With PET-OMat-S (machine-learned potential), we obtain for ZrTa3Al2 [No. 42] a lowest zone-centre optic mode frequency (negative when imaginary) of 43.87 cm⁻¹.

Calculations on La3Zn2Sn [No. 123] with SevenNet-l3i5 (machine-learned potential) yield a lowest zone-centre optic mode frequency (negative when imaginary) of 44.07 cm⁻¹.